Calculated properties

At the r2SCAN meta-GGA level, strontium orthogermanate (Sr2GeO4) (Pna21) (T = 300 K) shows a lattice thermal conductivity of 1.4 W/(m K), an isotopically pure lattice thermal conductivity of 1.4 W/(m K), a lattice thermal conductivity in 100 nm grains of 1.2 W/(m K), a lattice thermal diffusivity of 0.63 mm²/s, an isochoric heat capacity of 2.23 MJ/(m³ K) and a heat capacity weighted anharmonic linewidth percent of frequency of 3.7.
According to r2SCAN + spin-orbit coupling, electrons in Al1 Bi1 Cd1 Te1 (R3m) (remark: The undoped crystal's own electrons and holes change the coefficient by 10 μV/K or more up to 10¹⁸ per cm³ at 600 K and up to 10¹⁸ at 900 K, and the second set's often at heavier doping and lower temperature too. Those values hang on the gap, and on giving electrons and holes the same relaxation time. r2SCAN can close a real gap. HSE06 gives these bands a gap of 0.08 eV) has a highest power factor over relaxation time (300 K) of 0.55 ×10¹⁰ W/(m K² s), a highest power factor over relaxation time (600 K) of 2.5 ×10¹⁰ W/(m K² s) and a highest power factor over relaxation time (900 K) of 7.1 ×10¹⁰ W/(m K² s).
At the r2SCAN+rVV10 level, Al1 Se3 Y1 (Pm) (T = 300 K) shows a frequency below which heat is carried in 100 nm grains (50%) of 70 cm-1 and a frequency below which heat is carried in 100 nm grains (90%) of 169 cm-1.
According to r2SCAN meta-GGA, Al10 O16 Zn1 (R3m) has a refractive indices for light polarised (across c) of 1.748 and a refractive indices for light polarised (along c) of 1.733.